Computed values

InN (space group P6_3mc) doped with 4.5×10²⁰ cm⁻³ of S replacing 1.39% of the N atoms, periodic doping, neutral charge state, lattice vectors held at pristine r2SCAN values, 3m symmetry at the dopant
functional: DFT (r2SCAN)
remark: not checked against measurements
⟨dNN⟩ around S: 2.498 Å
smallest first-neighbour distance around sulfur: 2.491 Å
maximum nearest-neighbour distance of S: 2.518 Å
displacement Δr of S relative to the host lattice site: 0.03 Å
average first-shell distance around the replaced atom in the undoped lattice: 2.163 Å